Computed values

Compound; System; Functional; Remark; Mean length of the stretching bonds [Å]
Si(100)-(2×1)-H phase with all dimers doubly occupied as H–Si–Si–H; "band of the Si-Cl stretch of Cl bonded to Si (mixed with the motion of the slab's own bonds; one mode per cell) at the reacting site after the step Si-H* + HfCl4 → Si-Cl* + HfHCl3, slab model with a cell area of 1.2 nm²"; DFT-PBEsol; the product may have lower forms; 2.088